Simulation summary

| Compound | Space group | Case | Theory | Result |
|---|---|---|---|---|
| GaNZr<sub>2</sub> | P6<sub>3</sub>/mmc, hexagonal | lattice parameters set to Ti<sub>2</sub>GaN values | GGA-PBEsol | electronic DOS in a window of about ±0.2 eV centered on the Fermi energy 0.258 states/eV per atom |
| MgCuO2 | Cmme | uniaxial strain ε = -3% along [010] | GGA-PBEsol | lowest q = 0 optical phonon frequency ν<sub>opt</sub> (minus sign if imaginary) 135.2 cm⁻¹ |